Li₁₆Mn₇VTe₈O₄₈ (R3) by r²SCAN+U -> modulus of rigidity 114 GPa, Young's modulus E 276 GPa
PdCu3 (R-3m), neutral Pd vacancy by r²SCAN -> vacancy-induced change in total magnetic moment 0.00 μB